r2SCAN run on skutterudite RhP3 finished: mean net atomic charge of Rh from Bader analysis = 0.02 e, mean net atomic charge of P from Bader analysis = -0.01 e
r2SCAN+U run on Mg3FeCr8O16 (P1, #1) finished: mean net atomic charge of Mg from Bader analysis = 1.75 e, mean net atomic charge of Fe from Bader analysis = 1.45 e, mean net atomic charge of Cr from Bader analysis = 1.85 e, mean net atomic charge of O from Bader analysis = -1.34 e
r2SCAN+rVV10 run on RbLaSiTe4 (P21/m, #11) finished: mean net atomic charge of Rb from Bader analysis = 0.82 e, mean net atomic charge of La from Bader analysis = 1.76 e, mean net atomic charge of Si from Bader analysis = 0.96 e, mean net atomic charge of Te from Bader analysis = -0.88 e
r2SCAN run on FeIr4Zn2Ge (P4/mmm) finished: mean net atomic charge of Fe from Bader analysis = 0.91 e, mean net atomic charge of Ir from Bader analysis = -0.73 e, mean net atomic charge of Zn from Bader analysis = 0.63 e, mean net atomic charge of Ge from Bader analysis = 0.75 e
r2SCAN+rVV10 run on C16H2Br2F10N4 (P-1) finished: mean net atomic charge of C from Bader analysis = 0.70 e, mean net atomic charge of H from Bader analysis = 0.14 e, mean net atomic charge of N from Bader analysis = -1.23 e, mean net atomic charge of Br from Bader analysis = 0.04 e, mean net atomic charge of F from Bader analysis = -0.67 e
r2SCAN run on CaRh12B6 (R-3m, #166) finished: mean net atomic charge of Ca from Bader analysis = 1.50 e, mean net atomic charge of Rh from Bader analysis = -0.14 e, mean net atomic charge of B from Bader analysis = 0.04 e
r2SCAN run on CaLaB12 (Fm-3m) finished: mean net atomic charge of Ca from Bader analysis = 1.54 e, mean net atomic charge of La from Bader analysis = 1.81 e, mean net atomic charge of B from Bader analysis = -0.28 e
r2SCAN run on Mn2Au5 (C2/m, #12) finished: mean net atomic charge of Mn from Bader analysis = 1.04 e, mean net atomic charge of Au from Bader analysis = -0.42 e
r2SCAN run on Ca2NiPt3Ge4 (P-4m2, #115) finished: mean net atomic charge of Ca from Bader analysis = 1.45 e, mean net atomic charge of Ni from Bader analysis = -0.15 e, mean net atomic charge of Pt from Bader analysis = -1.23 e, mean net atomic charge of Ge from Bader analysis = 0.24 e
r2SCAN+rVV10 run on C10H12CdN10O12 (P-1, #2) finished: mean net atomic charge of Cd from Bader analysis = 1.44 e, mean net atomic charge of C from Bader analysis = 1.01 e, mean net atomic charge of O from Bader analysis = -0.91 e, mean net atomic charge of N from Bader analysis = -0.69 e, mean net atomic charge of H from Bader analysis = 0.52 e
r2SCAN run on ZnTcF6 (R-3) finished: mean net atomic charge of Zn from Bader analysis = 1.58 e, mean net atomic charge of Tc from Bader analysis = 2.45 e, mean net atomic charge of F from Bader analysis = -0.67 e
r2SCAN run on TaVRhPt (Pmmm, #47) finished: mean net atomic charge of Ta from Bader analysis = 1.26 e, mean net atomic charge of V from Bader analysis = 1.04 e, mean net atomic charge of Rh from Bader analysis = -0.86 e, mean net atomic charge of Pt from Bader analysis = -1.44 e